Simulation summary

HSE06 on r²SCAN geometries run on InAlP2:Te (space group P-4m2) with Te substituting 3.12% of P, [Te_P] = 6.8×10²⁰ cm⁻³, chemically ordered alloy, periodic neutral impurities, r2SCAN lattice of the undoped host, spin-orbit coupling neglected (remark: this method missed its lab check; the sampled k-points may miss some valleys) finished: Fermi level position above the VBM = 2.512 eV, conduction-electron optical mass m_opt = 0.412 m_0, plasma energy Ep without background dielectric screening = 1.51 eV
HSE06 on r²SCAN geometries run on silicon-doped InSb (F-43m) with a dopant concentration of 9.0×10²⁰ atoms/cm³ (6.25% of the indium replaced), ordered doping with neutral centers, lattice parameters constrained to undoped r2SCAN+rVV10 values, excluding spin-orbit coupling (remark: this method missed its lab check; the Fermi level is uncertain; the sampled k-points may miss some valleys) finished: Fermi level position above the VBM = 1.252 eV, optical band gap widening = 1.035 eV